Computed values

O3TaTl in No. 14
functional: r2SCAN
formation energy: -2.47 eV per atom

BaMgO6Te2 (100) surface in No. 205
functional: r2SCAN
ionization potential: 5.49 eV

N4OTi4 in No. 87
functional: r2SCAN
ratio of the second-greatest to the greatest of the three principal plasma energies: 0.51
share of sunlight that a flat surface absorbs: 54 %
transmittance of daylight through a film 200 nm thick: 2 %
plasmonic quality −ε1/ε2 at 555 nm: 0.00
reflectance at 555 nm: 17 %
contrast of the reflectance between polarisations at 555 nm: 4 points

KBeP3O9 in P212121, (001) surface, another cut
functional: r²SCAN+rVV10
surface energy: 0.57 J/m²

ordered Cs0.75K0.25Se (103) surface in No. 71
functional: r²SCAN+rVV10
surface energy: 0.27 J/m²

β-HgS in F-43m
functional: r²SCAN+rVV10
shear modulus: 13 GPa
Young's modulus: 37 GPa

KMg2ScS4 in P-3m1, (01-14) surface
functional: r2SCAN
surface energy: 0.58 J/m²

Li2BaGa2O2N2 in P42/m
functional: r2SCAN
bulk modulus: 106 GPa

O5SiV2 in No. 70
functional: r²SCAN+U
bulk modulus: 200 GPa

Ni2Ge (dinickel germanide) in No. 189, (0001) facet, spin-paired calculation
functional: r2SCAN
surface energy: 1.63 J/m²

O12SnTh5 in No. 29
functional: HSE06
formation energy: -3.62 eV per atom

Se3Zr2 in No. 148
functional: r²SCAN+rVV10
density: 5.96 g/cm³
energy above competing phases: 25 meV/atom
cohesive energy: 5.59 eV/atom
states at Fermi level: 0.39 per eV per atom

Rb2ErCl5 in Pnma
functional: PBE0
remark: 4f levels left out
band gap by PBE0: 7.01 eV

Al2GaMg (111) surface in No. 123
functional: r²SCAN+rVV10
work function: 3.95 eV

cubic lutetium oxide
functional: HSE06
calculated band gap: 5.36 eV
observed: band gap 5.8 eV (cubic)

NPW2 (10-11) surface in No. 187
functional: r2SCAN
surface energy: 1.55 J/m²

413 MAX phase AlN3Ti4 (10-11) surface
functional: r2SCAN
surface energy: 2.15 J/m²

Ag3Au2K (11-20) surface in No. 191
functional: r2SCAN
surface energy: 0.75 J/m²

AgCd3 (111) surface in No. 221
functional: r2SCAN
work function: 4.24 eV

Ca3WO6 (tricalcium tungstate) in No. 14
functional: r²SCANh
net magnetic moment: 0.00 μB per atom

CaMg2WN4 in Pmn21
functional: r²SCAN, for one domain at 0 K
size of the longitudinal piezoelectric coefficient d along c: 14.9 pC/N

ordered Hg0.5Zn0.5O in No. 119
functional: DD-r²SCANH with spin-orbit coupling
calculated band gap: 2.96 eV

Mg(OH)Br (magnesium hydroxybromide) in No. 186
functional: HSE06
calculated band gap: 4.09 eV

ordered CdSb0.5As0.5 in No. 29
functional: r²SCAN+rVV10
density: 6.70 g/cm³
energy above competing phases: 5 meV/atom